formula, symmetry, theory, result
monoclinic Li3Y2PuS6, C2/m, r²SCAN, hole mass (at 10° from c) 23 m_e
orthorhombic RbTlBe2F6, Imma, r²SCAN, mean electron effective mass 0.90 electron masses
tetragonal La6Co13Sn, I4/mcm, r²SCAN, net magnetic moment 1.04 μB per atom
orthorhombic YGaAl, Pnma, r²SCAN, reflectance (450 nm) 52 %; reflectance (550 nm) 52 %; reflectance (633 nm) 52 %; reflectance (650 nm) 52 %
tetragonal Sc4Ru3Ir, I4/mmm, r²SCAN, field gradient Vzz (Sc) 0.29 ×10²¹ V/m²; field gradient's asymmetry (Sc) 0.65; quadrupole coupling size (Sc) 1.54 MHz; highest NQR line (Sc) 0.316 MHz
triclinic C9H19Cl2N3O5Pt, P-1, r2SCAN+rVV10, mean Bader basin volume (N) 12.8 Å³; mean Bader basin volume (H) 5.3 Å³; mean Bader basin volume (Pt) 13.3 Å³; mean Bader basin volume (C) 7.7 Å³; mean Bader basin volume (O) 15.7 Å³; mean Bader basin volume (Cl) 29.1 Å³
PrPdZn, P-62m, r²SCAN, interband ε2 (0.5 eV) 98; interband ε2 (0.75 eV) 57; interband ε2 (1 eV) 39; interband ε2 (1.25 eV) 22; interband ε2 (1.5 eV) 18; interband ε2 (2 eV) 16
monoclinic AgTeO3, P2_1/c, r²SCAN, volume 13.8 Å³ per atom